1. F diffusion along the coincidence interface of Rh(111) with Al-terminated α-Al2O3(0001), matched at 3:1 surface cells, rotated by 30°, Al2O3 strained by -2.2% and -2.2%: RPBE (remark: the same calculation in r2SCAN missed its lab check; an idealized interface; some host atoms leave their sites in the lowest form; the cell's two interfaces act on each other across the thin layer) migration activation energy E_m of the F interstitial along [-101] 0.52 eV, migration activation energy E_m of the F interstitial along [1-21] 0.52 eV